r2SCAN+rVV10 gives HfCl4 adsorbed on a full inhibitor layer of butanethiol (bound by BuSH + OH* → C4H9S* + H2O; 3.0 per nm²) on hydroxylated monoclinic ZrO2(-111), with 4.5 bridging OH per nm² (1.33 nm² cell) a closest approach of the molecule's Cl to any surface Zr atom of 2.64 angstrom, a closest approach of the molecule's Hf to any surface O atom of 2.14 angstrom, a minimum Hf(molecule)–S(inhibitor) distance of 2.51 angstrom, a Hf height of the precursor above the pristine layer's top heavy atom of -3.4 angstrom and a Q_Bader(adsorbate) of -0.19 e.